First-principles data

intermediate in the aqueous cleavage of the B-F bond of [B(OH)2F-F]⁻ by OH⁻, 3 further explicit waters, etchant at 1 mol/L, dissociative path; at this point: with the bond broken and nothing in its place | ωB97M-V/SMD//B3LYP-D4 (remark: continuum solvation is poor at so high a charge) | intrinsic atomic orbital partial charge on the central boron atom 0.94 e | q$_{IAO}$(leaving F) -0.73 e
third transition state in the aqueous cleavage of the B-F bond of [B(OH)3-F]⁻ by water (helped by HF), 3 further explicit waters, etchant at 1 mol/L, dissociative path; at this point: B-O forms | ωB97M-V/SMD//B3LYP-D4 | intrinsic atomic orbital partial charge on the central boron atom 0.92 e | q$_{IAO}$(leaving F) -0.60 e | Wiberg index of the developing B···O bond 0.31
second transition state in the aqueous cleavage of the B-O bond of [B(OH)2(OOH)-OH]⁻ by H2O2 (keeping its O-O bond), 3 further explicit waters, etchant at 1 mol/L, dissociative path; at this point: B-O forms | ωB97M-V/SMD//B3LYP-D4 | intrinsic atomic orbital partial charge on the central boron atom 0.90 e | q$_{IAO}$(leaving O) -0.82 e | Wiberg index of the developing B···O bond 0.18
second transition state in the aqueous cleavage of the B-O bond of [B(OH)3-OSiH3]⁻ (a cluster model of borosilicate glass) by water, 3 further explicit waters, in pure water, dissociative path; at this point: B-O forms | ωB97M-V/SMD//B3LYP-D4 | intrinsic atomic orbital partial charge on the central boron atom 0.91 e | q$_{IAO}$(leaving O) -1.03 e | Wiberg index of the developing B···O bond 0.34